Simulation summary

Sr2FeIrO6 (P4/mmm)
functional: r2SCAN meta-GGA
net magnetization: 0.63 μB/atom

Tl4Au5Te4 (P-1)
functional: DFT (PBEsol)
net magnetization: 0.00 μB/atom

MnTeBr6 (R3)
functional: r2SCAN+U+rVV10
remark: the magnetic order is undecided
net magnetization: 0.00 μB/atom

wurtzite GeSi (P63mc)
functional: r2SCAN meta-GGA
net magnetization: 0.00 μB/atom